We ran hybrid DFT (HSE06) on TlFe3Te3 [P2_1/m] and found that its theoretical bandgap is 0.00 eV.
When lutetium digermanate (Lu2Ge2O7) [P-1] is calculated with hybrid DFT (HSE06), the theoretical bandgap is 5.46 eV.